binary-encounter-Bethe (BEB) theory on G0W0 levels//ωB97X-D3(BJ) run on gaseous NiF(iPr-amd), name: (N,N'-diisopropylacetamidinato)fluoronickel (remark: not checked against measurements) finished: kiz (Maxwellian, Te = 2 eV) = 6.1e-16 m³/s, kiz (Maxwellian, Te = 3 eV) = 4.9e-15 m³/s, kiz (Maxwellian, Te = 5 eV) = 3.3e-14 m³/s, kiz (Maxwellian, Te = 10 eV) = 1.8e-13 m³/s
r2SCAN meta-GGA run on Ti-doped 4H-SiC (P6₃mc, 3.0×10²¹ cm⁻³, 6.25% of C sites substituted), periodic supercell, dopant charge state q = 0, k site next to 4 Si, undoped r2SCAN cell parameters, site point group Cs, SOC not included (remark: not checked against measurements; the structure may be peculiar to so small a cell) finished: calculated mean energy of the third-lowest impurity band in the gap (above the valence band edge) = 2.21 eV, calculated bottom of the third-lowest impurity band in the gap (above the valence band edge) = 1.81 eV, calculated top of the third-lowest impurity band in the gap (above the valence band edge) = 2.54 eV, filling of the third-lowest impurity band in the gap = 100 %, share on Ti of the third-lowest impurity band in the gap = 56 %, share on Ti's neighbors of the third-lowest impurity band in the gap = 19 %
r2SCAN+rVV10 run on α-cristobalite SiO2(101) with 4.9 Cl per nm², etch step (*O)SiCl3 + HCl(g) → *OH + SiCl4(g) (HCl breaking the last Si-O back bond; once the site has reacted with 2 HCl), 1.63 nm² cell (remark: not checked against measurements) finished: energy change on adsorption of the intact reactant (negative if bound) = -0.21 eV, E_rxn (non-interacting products minus non-interacting reactants) = 0.47 eV, reaction energy from separated reactants to separated products at the most favorable site found = 0.40 eV, reaction energy before product desorption (relative to isolated reactants) = 0.07 eV, desorption energy of the gas-phase product = 0.40 eV
HSE06 hybrid DFT run on a-InGaZnO (In:Ga:Zn = 1:3:6) with one O atom replaced by F, O site coordinated by one Ga (1.85 Å), two Zn (1.96, 2.05 Å) and one In (2.63 Å) in the pristine host (remark: a learned potential made the glass; not checked against measurements; one site in one model) finished: Fermi level, counted upwards from the conduction band minimum, at which the ion takes two electrons and parts into a neutral O vacancy and a distant ion (charge +1) = 0.37 eV
r2SCAN meta-GGA run on titanium (Ti) in P6_3/mmc, Zn hopping between interstitial positions finished: magnetic moment of the zinc atom in the minimum-energy configuration = 0 Bohr magnetons, relaxation volume in the lowest-energy state = 15.1 Å^3, shortest Zn–Ti interatomic distance in the most stable configuration = 2.35 angstrom
r2SCAN+rVV10 run on β phase of the clean GaAs(001)-c(4×4) surface, reaction CCl4(g) → CCl3* + Cl* (dissociative adsorption) at the two atoms of one dimer (bare As and bare As), dimer located midway along its block, lateral cell area 1.28 nm² (remark: not checked against measurements) finished: energy of adsorption before reaction, with negative values for bound states = -0.42 eV, reaction energy from separated reactants to product = -0.15 eV
TASK on r2SCAN geometries run on cadmium-doped GaSb (F-43m) with a dopant concentration of 5.5×10²⁰ atoms/cm³ (3.12% of the gallium replaced), periodically arranged neutral impurities, cell dimensions from r2SCAN+rVV10 for the undoped crystal, no spin-orbit interaction (remark: not checked against measurements) finished: Fermi level position below the valence band maximum of the undoped host at the same hole concentration with a jellium background = 0.272 eV
harmonic transition-state theory on optB88-vdW//rev-vdW-DF2 run on the reaction SiFCH3* → SiCH3* + F* on Si-terminated C49-TiSi2(021) (axes a < c < b) (remark: the same calculation in rev-vdW-DF2 missed its lab check on barriers) finished: log10 k_fwd (s⁻¹) at 200 °C = 6.2, log10 k_fwd (s⁻¹) at 300 °C = 7.3, log10 k_fwd (s⁻¹) at 400 °C = 8.1, log10 kb (s⁻¹ per site, unit coverages) at 300 °C = 6.1
DD-PBE0 on r2SCAN geometries run on an extra Rh atom in amorphous GeS2, charge +3, Fermi level at mid-gap, mean over cells' lowest sites (remark: not checked against measurements; a learned potential made the glass; the guest binds to a flaw of the glass in some cells; charge or spin leaves the guest in some cells; an electronic state is unsure; the glass settled further in some cells) finished: solution energy referenced to the isolated Rh atom = -1.85 eV
DD-PBE0 on HSE06 geometries run on monoclinic gallium sesquioxide, Mo at the Ga position, charge 0, spin 3/2, on the Ga site with 6 O at a mean 2.00 Å, about Cs symmetry, nucleus: Ga with 4 O at 1.83 to 1.87 Å, 3.43 Å from the atom with the most spin, mean of 2 alike (remark: the isotropic part lacks core polarization) finished: Fermi contact term for ⁶⁹Ga = 13.1 MHz, anisotropic part (A∥ − a_iso)/2 of the ⁶⁹Ga hyperfine interaction = 0.69 MHz
RPBE//rev-vdW-DF2 run on Ir(CH2CHCH2)3 adsorbed on Ir(111) precovered with 5.0 O per nm², 1.61 nm² cell (remark: the same calculation in rev-vdW-DF2 missed its lab check on clean surfaces) finished: chemisorption or physisorption energy (negative if bound) = 0.27 eV, change in adsorption energy relative to the clean surface (positive = weaker binding) = 0.11 eV
r2SCAN on HSE06 geometries run on cubic diamond (carbon), S substitutional, charge -1, spin 1/2, about C2v symmetry, nucleus: C with 4 C at 1.53 to 1.56 Å, 3.07 Å from the atom with the most spin, mean of 4 alike (remark: probably depends on the cell's size; in a test radical the isotropic part was over 25% off the all-electron value) finished: ¹³C Fermi contact term a = 24.4 MHz, dipolar part of the ¹³C hyperfine interaction, (A∥ − A_iso)/2 = 0.80 MHz
harmonic transition-state theory on RPBE//rev-vdW-DF2 run on surface reaction Ru(CO)4(ads) → Ru(CO)3(ads) + CO(ads) on Ru(0001) at an initial CO coverage of 3.9 nm⁻², lateral cell area: 1.02 nm² (remark: a ligand is bound by another atom than usual; an adsorbed state may be short-lived; the barrier may be far too high, as the top wasn't joined to the reactant; no saddle, as the path falls straight to the products; may be too fast, as any rise to the separated fragments isn't counted) finished: log10 k_fwd (s⁻¹) at 200 °C = 13.0, log10 k_fwd (s⁻¹) at 300 °C = 13.1, log10 k_fwd (s⁻¹) at 400 °C = 13.1
PBEsol + non-self-consistent spin-orbit coupling on rescaled r2SCAN geometries run on wolfram (W) in Im-3m, freestanding 1.12 nm thick membrane with (110) surface orientation, made, 5 atomic planes, ordered array of 7 H adatoms per nm² on the upper surface, at 300 K, current flow in the [1-1-1] direction (remark: not checked against measurements) finished: conductance per unit width in the ballistic limit = 14.0 G₀/nm, ballistic Landauer conductance per cross-sectional area G/A = 0.970 ×10¹⁵ S/m², ballistic conductance per unit area relative to bulk = 1.12, conductivity normalised by its bulk value at the same constant τ = 0.759, ballistic conductance relative to the clean film along the same crystal direction = 0.865
HSE06 ΔSCF on r2SCAN geometries run on a-GaZnO (Ga:Zn = 1:1), Zn atom (neighbours O at 1.95, 1.99 and 2.04 Å; H at 1.64 Å; nearest metal Zn at 2.84 Å; 1.64 Å from the defect) at interstitial H (charge -1; as H on metal; nearest metals Zn at 1.6 Å, Ga at 1.8 Å, Zn at 2.4 Å, Ga at 3.0 Å and Zn at 3.1 Å) (remark: not checked against measurements; a learned potential made the glass; usually not the lowest form at this charge; without the cell's charged background, about 0.2 eV higher per unit of positive charge) finished: Zn 2p chemical shift in binding energy, referenced to the average of all Zn sites in the defect-free film = -0.30 eV
DFT (PBEsol) run on polar orthorhombic (Pca21) ZrO2 with N on 3.12% of the anion sites and Cl on 3.12% of the anion sites, stress-free, Zr32O60N2Cl2 cell, uniform polarization reversal through the tetragonal structure (remark: not checked against measurements) finished: energy barrier to polarisation reversal, ΔEb = 73.1 meV per formula unit, energy of the switched state referenced to the as-built state, dopants staying on the same sites = 7.6 meV per formula unit, half the switched polarization along c = 52.2 μC/cm²
HSE06-D3(BJ)//r2SCAN+rVV10 run on (2×1) dimer reconstruction of silicon (100) bearing one chemisorbed hydrogen atom on each dimer atom, reaction Si-H* + AlMeCl2 → Si-AlCl2* + CH4 (ligand exchange on a hydrogen-ended surface), lateral cell size 1.18 nm² (remark: its k-points omit Γ, so the gap may be too wide) finished: vacuum-aligned lowest empty level of the slab after reaction and purge of any gaseous product = -3.74 eV
rev-vdW-DF2 run on atomic Ni adsorbed on Ni-terminated δ-Ni2Si(100) (axes b < a < c) precovered with 15.3 Si per nm², lateral cell area: 1.05 nm² finished: Bader charge on the adsorbate (net) = -0.34 e, work function shift upon adsorption = -0.01 eV, highest harmonic wavenumber of the adsorbate = 217 cm⁻¹
r2SCAN+rVV10 run on isolated Ag atom adsorbed on 1L-MoS2 at +3% biaxial strain (remark: this method missed its lab check on metal adatoms) finished: atomic adsorption energy with respect to the isolated atom (negative means binding) = -0.931 eV
r2SCAN meta-GGA run on Ta4N5 in I4/m, interstitial F, under 1 bar of F2, if no compound forms (remark: not checked against measurements) finished: log₁₀ ceq (dissolved F atoms per host atom, T = 100 °C) = -4.7, log₁₀ ceq (dissolved F atoms per host atom, T = 400 °C) = -4.6, log₁₀ ceq (dissolved F atoms per host atom, T = 800 °C) = -4.5
r2SCAN meta-GGA run on hafnium(IV) oxide (HfO2) in Pca2_1, H interstitial defect paired with Y at the Hf position, minimum-energy configuration at every charge state (remark: the supercell may bias an open shell's anisotropy; not checked against measurements) finished: dE_f/dε_∥ ((001) biaxial strain, tension positive, charge state +1, EF = E_VBM) = -143 meV/%, ∂E_form/∂ε for [100] uniaxial loading with free lateral relaxation, tensile strain positive, charge +1, Fermi energy at the VBM = -23 meV/%
rev-vdW-DF2//r2SCAN+rVV10 run on LiF (100) surface, ligand transfer F* + Zn(acac)2 → acac* + ZnF(acac), which hands acac to a top Li atom (originally bonded to 5 F), A = 1.18 nm² per surface cell (remark: not checked against measurements; the ligand ends on another atom) finished: energy of the separated products relative to the separated reactants = 1.45 eV
PBEsol ΔSCF on r2SCAN+rVV10 geometries run on bare Ge(100), with buckled dimers (p(2×2)), C atom (bonded to 2 F and C, and to Ge of the surface; C-F 1.37 Å, C-C 1.50 Å, C-surface Ge 2.05 Å) of intact adsorbed hexafluorobutadiene, coverage 0.78 per nm² (remark: not checked against measurements) finished: ΔBE(C 1s) vs. C bonded to 2 F and C in C4F6(g) = -2.92 eV
rev-vdW-DF2 run on an adlayer of atomic F on Al/Cu-terminated θ-CuAl2(101), 1.41 nm² cell (remark: lies above a mixture of thinner and denser layers in rev-vdW-DF2) finished: eΦ at an adsorbate coverage of 4.3 per nm² = 5.54 eV, average Bader charge per adsorbate at a coverage of 4.3 nm⁻² = -0.89 e
DD-PBE0 on HSE06 geometries run on α-aluminum(III) oxide in R-3c, S at the O position, charge +1, spin 1/2, about C2 symmetry, nucleus: Al with 5 O at 1.77 to 2.09 Å and 1 S at 2.28 Å, 2.28 Å from the atom with the most spin, mean of 2 alike (remark: this charge is never the stable one; the isotropic part lacks core polarization) finished: isotropic component of the aluminum-27 hyperfine interaction = -0.81 MHz, ²⁷Al anisotropic hyperfine constant b (A∥ = a + 2b) = 2.86 MHz
DD-r2SCAN run on sphalerite (zinc monosulfide), Ag at the Zn position, μ_tot(q = +1) = 2 μB, μ_tot(q = 0) = 1 μB finished: generalised configuration coordinate offset ΔQ between the +1 and 0 charge states = 2.00 amu^½ Å, ΔR_max between charge states +1 and 0 = 0.09 angstrom
ωB97M-V/SMD//B3LYP-D4 with 12 explicit outer waters run on [VF4(OH)(H2O)]⁻ in aqueous solution, octahedral coordination, spin doublet finished: Σq_IAO(outer H2O) = -0.06 e
r2SCAN on r2SCAN+rVV10 geometries run on clean AlN(10-10) surface, C atom (bonded to H and 2 C, and to Al of the surface; one of 2 alike) of adsorbed RuCp2 (with a ligand detached from its metal), θ = 1.08 nm⁻² (remark: partly dissociated, with a bond stretched by over 18%) finished: ground-state QTAIM charge of C = -0.32 e, QTAIM charge of C in the presence of the core hole, including the hole's charge = -1.37 e, gain in QTAIM electron population of the adsorbate due to the core hole (exaggerates the charge transfer) = 0.20
PBEsol on rescaled r2SCAN geometries run on excess hydrogen atom in a-Ti42C17N41, avg. over cells, lowest-energy site occupancy 1/2, equilibrium with H2 (ideal gas) (remark: not checked against measurements; a learned potential made the glass) finished: log10 gas pressure (bar, 25 °C) = -12.1, log10 gas pressure (bar, 100 °C) = -8.3, log10 gas pressure (bar, 400 °C) = -1.5
harmonic transition-state theory on optB88-vdW//rev-vdW-DF2 run on SiHCl3(ads) → SiCl3(ads) + H(ads) on tetragonal MoSi2(112) (Si termination, Si precoverage 16.9 nm⁻²), lateral cell area: 1.24 nm² (remark: the same calculation in rev-vdW-DF2 missed its lab check on clean surfaces' barriers; the layer has a lower arrangement that the search missed; the surface itself rearranges; counts from the reactant's rearranged layer; may be too fast, as any rise to the separated fragments isn't counted) finished: base-10 logarithm of the reactive sticking coefficient at 300 °C = -1.7
ωB97M-V//r2SCAN+rVV10 run on LaF3 (0001) surface, ligand transfer F* + NbCl5 → Cl* + NbFCl4, which hands Cl to a top La atom (originally bonded to 9 F), A = 1.33 nm² per surface cell (remark: not checked against measurements) finished: energy of adsorption before the reaction step (negative if bound) = -1.85 eV, energy of the separated products relative to the separated reactants = -0.50 eV, ΔE from separated reactants to adsorbed products, prior to desorption = -1.21 eV, desorption energy (E_des) of the gas-phase product = 0.71 eV
HSE06 on r2SCAN+rVV10 geometries run on polar o-Hf0.5Zr0.5O2 with 12.5% of the cations replaced by Ce, (001) epitaxial film, biaxial strain of 0%, alloy modelled by one Hf14Zr14Ce4O64 SQS, spatially uniform switching via a tetragonal structure finished: calculated energy band gap (at the transition state) = 4.0 eV